Computed values

With GFN1-xTB (tight binding), we obtain for TiSi3C4 in P3m1 an electron effective mass m* of 1.14 mₑ.